{"formula": "bare Ru(0001) surface", "case": "reaction RuO4 → RuO3* + O* at a full inhibitor layer of octylphosphonic acid (bound by OctPO3H2 → PC8H18O3* + ½ H2; 5.7 per nm²), less one molecule per cell,, 1.57 nm² cell, gas at 10 Pa", "xc": "transition-state theory on r2SCAN+rVV10", "remark": "not checked against measurements; a structure isn't fully relaxed; from a constrained structure, not a true saddle; other bonds change too; the reference layer relaxed to a lower form; the top may be a constrained point on the way into the layer; with estimated vibrations", "log10(k_rev/s⁻¹) at 250 °C": -9.0, "decadic logarithm of the reaction probability per incident molecule at 250 °C": 0.0}
{"formula": "amorphous HfO2 surface with an OH density of 6.7 nm⁻²", "case": "reaction O-[C3H9Si]* + InCp → O-In* + [C3H9Si]C5H5 (InCp = (cyclopentadienyl)indium) at a full inhibitor layer of (dimethylamino)trimethylsilane (bound by SiMe3(NMe2) + H* → SiC3H9* + C2H7N; 2.5 per nm²), less one molecule per cell,, 1.19 nm² cell, gas at 10 Pa", "xc": "transition-state theory on optB88-vdW//r2SCAN+rVV10", "remark": "not checked against measurements; one patch of a glass that a learned potential made; with estimated vibrations", "log10 of the net rate per site in s⁻¹ at 150 °C, for this reaction in the absence of competing ones": -20.5, "log10 of the net rate per site in s⁻¹ at 250 °C, for this reaction in the absence of competing ones": -16.5, "log10 of the net rate per site in s⁻¹ at 350 °C, for this reaction in the absence of competing ones": -13.7}
{"formula": "wurtzite-type CoO(0001) surface with a bridging OH coverage of 5.7 nm⁻² (model of the native oxide of Co)", "case": "MoO2Cl2 adsorbed on a full inhibitor layer of acetylacetone (enol) (bound by Hacac + OH* → C5H7O2* + H2O; 2.8 per nm²), less one molecule per cell,, 1.40 nm² cell", "xc": "transition-state theory on optB88-vdW//r2SCAN+rVV10", "remark": "not checked against measurements; this method nearly closes the oxide's gap; with estimated vibrations", "activation energy for molecular desorption from the Arrhenius equation at 400 °C [eV]": 3.14, "log10 of the molecular desorption rate constant in s⁻¹ at 250 °C": -12.6, "log10 of the molecular desorption rate constant in s⁻¹ at 400 °C": -5.8, "log10 of the molecular desorption rate constant in s⁻¹ at 550 °C": -1.5}
{"formula": "bare W(110) surface", "case": "reaction MoO2(acac)2 → MoO(acac)2* + O* (MoO2(acac)2 = bis(acetylacetonato)dioxomolybdenum) at a full inhibitor layer of (dimethylamino)trimethylsilane (bound by SiMe3(NMe2) → SiC5H14N* + ½ H2; 2.0 per nm²), 1.48 nm² cell", "xc": "r2SCAN+rVV10", "remark": "the inhibitors move aside, over an unknown barrier", "Bader partial charge on the reacting W atom in the transition-state structure [e]": 0.30, "Bader partial charge on the reacting Mo atom in the transition-state structure [e]": 1.46, "Bader partial charge on the reacting O atom in the transition-state structure [e]": -1.18}